Calculated properties

metathesis reaction SnCl₂ + AlI₃ → SnClI + AlClI₂ in the gas phase | ωB97X-D3(BJ) | newly formed Sn–I bond distance in product 1 2.67 angstrom | Mayer bond order (MBO) of the newly formed Sn–I bond in the first product 1.12 | partial atomic charge (Hirshfeld) on Sn in product 1 0.42 e